First-principles data

rock-salt ZrN (Fm-3m), (100) surface
functional: RPBE
remark: on (100), O next to Zr, H to N
final-state energy E$_{FS}$ for H$_2$O dissociation (adjacent fragments, RPBE): -0.40 eV

CoNi3Ge4 (P21/m), (012) surface
functional: RPBE
remark: on (012), O next to Ge, H to Co and Ni
final-state energy E$_{FS}$ for H$_2$O dissociation (adjacent fragments, RPBE): -0.17 eV